Computed values

Formula  Symmetry  Theory  ρ [g/cm3]  ⟨dNN⟩ [Å]  a-axis lattice constant [Å]  Unit-cell parameter c [Å]  avg. 1NN shell distance (S site) [Å]
Mg2CaHgS4  R3m  DFT-PBE  4.282  2.701  3.862  37.60  2.719